Simulation summary

α-cristobalite SiO2(101) surface with 4.9 single silanol groups per nm², band of the O-H stretch of OH bonded to Si (the higher in wavenumber of 2 such; one mode per cell) at the reacting site after the step O-H* + SiH2I2 → O-SiH2I* + HI, cell covering 1.6 square nanometres / PBEsol (remark: such values missed their lab check in r2SCAN+rVV10; the product may have lower forms) / harmonic wavenumber 3735 cm-1
(2×1)-reconstructed Si(100) surface with each dimer atom capped by a single H, band of the wag of CH2 bonded to two C (one mode per cell) at the reacting site after the step Si-H* + Si(nPr)(OMe)3 → Si-Si(nPr)(OMe)2* + MeOH, cell covering 1.2 square nanometres / rev-vdW-DF2 (remark: the product may have lower forms) / harmonic wavenumber 1316 cm-1